formula; space group; system; method; result
GaAl3As4; R3m, #160; point defect Pb_Al (site 3 of 3), 1 in 12; DFT-LDA; "cell length a 4.019 angstrom; unit cell dimension c 39.24 angstrom; doped-site bond distance d_avg, averaged over the 4 nearest neighbours 2.691 angstrom; relative change in volume per atom 2.527 %"
Sc2In2GaN5; R3m, #160; point defect O_N (next to 3 In and 3 Sc), 1 in 20; DFT (PBEsol); "cell length a 3.182 angstrom; unit cell dimension c 38.85 angstrom; doped-site bond distance d_avg, averaged over the 6 nearest neighbours 2.305 angstrom; relative change in volume per atom 0.028 %"
β-strontium disilicide; I4_1/amd, #141; point defect Ca_Sr, 1 in 10; r2SCAN meta-GGA; "cell length a 4.434 angstrom; unit cell dimension c 13.77 angstrom; doped-site bond distance d_avg, averaged over the 12 nearest neighbours 3.257 angstrom; relative change in volume per atom -0.997 %"
TaNbO5; Pmn2_1, #31; -; DFT (PBE); "cell length a 3.858 angstrom; unit-cell edge length b 3.951 angstrom; unit cell dimension c 13.06 angstrom"